Calculated properties

| Compound | Space group | Case | Functional | Remark | Result |
|---|---|---|---|---|---|
| MnCrAl2O4Cl4 | Fmm2 | sheet, 2 layers | LDA+U | - | magnetic moment per atom 0.58 μB per atom |
| PbSnSeTe (11-20) surface | R3m, No. 160 | 6.7 Å film | LAK | doubtful: it includes the strain energy of another functional's geometry | E_surf 0.32 J/m^2 |